vdW-DF2 gives the (100) surface of Cd3Hg2S4Te (Imm2) (8.5 Å film) an IP of 5.62 eV.

HSE06 gives Al5Cu4Ni (P4/mmm) a near-Fermi-level density of states (DOS, window half-width ≈ 0.2 eV) of 0.159 states/eV per atom.

MACE-MPA-0 (machine-learned potential) gives Fe substituting for Pt in Pt2CuAl2 (P4/mbm) (1 in 12) an energy of substitution of 1.67 eV.

PBEsol predicts that Mg substituting for Zn in Ni3ZnC (Pm-3m) (1 in 8) has a near-Fermi-level density of states (DOS, window half-width ≈ 0.4 eV) of 0.631 states/eV per atom.

r2SCAN+SOC gives the Rh4LaGe2(0 0 1) surface (P42/mnm) (9.7 Å film) a near-Fermi-level density of states (DOS, window half-width ≈ 0.2 eV) of 0.902 states/eV per atom.

HISS predicts that the CaRb2Br4(0 0 1) surface (C2/m) (8.1 Å film) has an IP of 6.81 eV.

r2SCAN gives Ag4Zn3 (Cmmm) a unit-cell edge length a of 4.949 Å, a b of 8.572 Å and a lattice constant c of 5.308 Å.

HSE06 gives the Ti_V defect (site 2 of 2) in AuV4C2S (P-6m2) (1 in 16) a near-Fermi-level density of states (DOS, window half-width ≈ 0.4 eV) of 0.424 states/eV per atom.

MS1 predicts that the Zn3S2Te(1 0 0) surface (Imm2) (9.9 Å film) has an electron affinity of 3.33 eV.

rev-vdW-DF2 predicts that the (010) surface of GaAl2N3 (Cc) (4.7 Å film) (remark: doubtful: it includes the strain energy of another functional's geometry) has a surface energy per unit area of 2.39 J/m².

HSE06+D3(BJ) predicts that TaMo3Se6Te2 (Cm) has a near-Fermi-level density of states (DOS, window half-width ≈ 0.4 eV) of 0.291 states/eV per atom.

r2SCAN gives the C_P defect (next to 2 Al and 2 Ga) in Al3Ga4P2As5 (P1) (1 in 4) a unit-cell edge length a of 3.888 Å, a b of 6.794 Å, a lattice constant c of 11.84 Å, an avg. dopant–NN distance (4 neighbors) of 2.014 Å and a volume change per atom of -3.644 %.

r2SCAN predicts that the BeMgSe2(0 1 0) surface (Cm) (7.7 Å film) has an IP of 6.33 eV.

PBEsol gives Ag4Pt7 (C2/m) a θ_D^el of 259.9 K.

HSE06+D3 predicts that a 2D sheet of Pt2S3Se (P2/m) (1 layer) has an IP of 6.74 eV.

r2SCAN gives the CuNi2Co(11-20) surface (R-3m) (3.7 Å film) a near-Fermi-level density of states (DOS, window half-width ≈ 0.2 eV) of 0.851 states/eV per atom, a spin polarisation near the Fermi level of -65.28 % and a highest spin moment of any atom of 2.156 μ_B.